DFT results

When the point defect Ca$_{Sn}$ in rutile SnO$_2$ (charge -1, spin 1/2, about Cs symmetry, nucleus: Sn with 6 O at 1.96 to 2.14 Å, 2.14 Å from the atom with the most spin) is calculated with HSE06 hybrid DFT (remark: the isotropic part lacks core polarization), the smallest-magnitude principal value of the ¹¹⁹Sn hyperfine tensor is 102 MHz, the intermediate-magnitude principal component of the tin-119 hyperfine interaction is 109 MHz and the largest-magnitude principal value of the ¹¹⁹Sn hyperfine tensor is 123 MHz.